* amorphous Ga-Zn mixed oxide with a molar Ga-to-Zn ratio of 5:1, O atom (neighbours Ga at 1.85 Å (which has 4 O), Ga at 1.88 Å (3 O), Zn at 2.18 Å (5 O); 2.71 Å from the defect) at an O vacancy (charge 0; the missing O was bonded to 3 Ga; nearest metals Ga at 1.5 Å, Ga at 1.9 Å, Ga at 2.5 Å, Ga at 3.1 Å and Ga at 3.5 Å), spectral broadening 1 eV, measured ZnO peak used as the energy calibration standard: r2SCAN with half a core hole (remark: not checked against measurements; a learned potential made the glass) O K-edge XAS peak cross-section (1st of 2 peaks) 0.95 Mb, σ_abs at O K-edge peak 2 of 2 1.31 Mb
* amorphous In-Ga oxide (In:Ga = 2:1), O atom (of a hydroxyl; neighbours Ga at 1.93 Å (which has 5 O), In at 2.21 Å (6 O), Ga at 2.34 Å (5 O); H at 0.983 Å; 0.98 Å from the defect) at interstitial H (charge +1; as a hydroxyl; nearest metals Ga at 2.4 Å, In at 2.6 Å, Ga at 2.8 Å, Ga at 2.9 Å and In at 3.0 Å): r2SCAN ΔSCF (remark: a learned potential made the glass; without the cell's charged background, about 0.2 eV higher per unit of positive charge) O 1s core-level shift (CLS) from the mean O binding energy in the pristine film 1.44 eV
* ZrHfO4 (Pc), Ga_Hf-Sc_Hf, polar orthorhombic phase, Hf and Zr in alternate (001) planes, charge -1, spin 1/2, about C1 symmetry, nucleus: Ga with 6 O at 1.98 to 2.06 Å, part of the defect, 2.0 Å from the atom with the most spin: PBEsol on HSE06 geometries (remark: this charge is never the stable one; the isotropic part lacks core polarization) A_iso(⁶⁹Ga) -86.7 MHz, axial hyperfine coupling constant b of ⁶⁹Ga (with A∥ = a + 2b) 0.72 MHz
* Ru(chd)(CO)3 adsorbed on Al-terminated RuAl(100) precovered with 16.1 H per nm², 1.61 nm² cell, chd: 1,3-cyclohexadiene: rev-vdW-DF2 (remark: this method missed its lab check on clean surfaces) Ead (negative = bound) -2.08 eV, shift in adsorption energy vs. the clean surface (positive if weaker) -0.84 eV
* clean InN(0001)-2×2 with In adatoms, neutral Y atom on In's site, 1.30 nm² cell: HSE06-D3(BJ)//r2SCAN+rVV10 (remark: r2SCAN+rVV10 missed its lab check; its electronic state is in doubt) E_seg, L5 → adatom position (negative if favorable) 3.34 eV, E_seg from atomic layer 5 to a surface-layer site carrying an adatom (negative if favourable) 0.14 eV, segregation energy to a threefold site of the outermost atomic layer from the fifth (negative values favor segregation) -0.17 eV, energy change on moving the solute from the fifth to the third atomic layer (negative if favourable) -0.06 eV
* amorphous In-Ga oxide (In:Ga = 1:2), O atom (bonded to 1 In and 2 Ga; 3.34 Å from the defect) at an O vacancy holding one H (charge +1; as H on metal; the missing O was bonded to 1 In and 2 Ga; nearest metals Ga at 1.9 Å, In at 2.3 Å, Ga at 2.5 Å, Ga at 2.8 Å and Ga at 3.5 Å): r²SCAN (remark: not checked against measurements; a learned potential made the glass; without the cell's charged background, about 0.2 eV higher per unit of positive charge; with the core hole its sign may differ) initial-state O 1s binding energy relative to the average for oxygen in the defect-free film 0.08 eV, initial-state O 1s core-level shift (CLS) from the same atom's binding energy in the pristine structure 0.32 eV
* unmodified nickel (111), ordered monolayer of the thiol C11H24OS (R-SH → RS* + ½ H2, R = 11-hydroxyundecyl), molecules packed at 4.81 per nm², 1 to a cell: BEEF-vdW on rev-vdW-DF2 geometries (remark: this kind of calculation missed its lab check; such changes were mostly too negative) overlayer-induced change in work function ΔW -2.44 eV
* AlH2I(ads) → AlHI(ads) + H(ads) on Al/Cu-terminated η2-CuAl(001) in the b < c < a axis setting: optB88-vdW//rev-vdW-DF2 (remark: this method puts whole depositions too far uphill) reaction energy with each species adsorbed separately 0.08 eV
* substitutional N on an O site with added H near the amorphous SiO2/amorphous InGaZnO4 interface, at a depth of 1.3 Å in amorphous InGaZnO4 from interface 1: HSE (remark: one site in one model; the passivant doesn't stay bonded at the defect) spin-only total magnetic moment of the supercell, charge state +5 1 Bohr magnetons, Hirshfeld spin moment of the N atom carrying the most spin, charge state +5 0.60 Bohr magnetons
* initially clean Ru(10-10) after adsorption of 6.5 F atoms per nm², removal of one surface atom as Ru(g), A = 0.92 nm² per surface cell: RPBE//r2SCAN+rVV10 (remark: not checked against measurements; an upper bound; its electronic state is in doubt; r2SCAN+rVV10's magnetism here may be an artefact) E_rem, lowest value among the sites found, any ligands sourced from the surface 6.43 eV
* α-cristobalite SiO2(101) at a hydroxyl coverage of 4.9 nm⁻² (one OH per silanol Si), reaction O-SiMe2(OMe)* + H2O → O-SiMe2(OH)* + MeOH (co-reactant's ligand exchange; following O-H* + SiMe2(OMe)2 → O-SiMe2(OMe)* + MeOH; the grafted Si is bonded to one O of the surface), lateral cell size 1.63 nm²: r2SCAN+rVV10 lower bound on the imaginary barrier frequency ω‡ 280 cm-1
* wurtzite AlN (P63mc), Ni on Al's site, charge -1, spin 1, about Cs symmetry, nucleus: Ni with 4 N at 2.01 to 2.03 Å, part of the defect and with the most spin: DD-PBE0 on HSE06 geometries (remark: not checked against measurements) CQ(⁶¹Ni) -32.4 MHz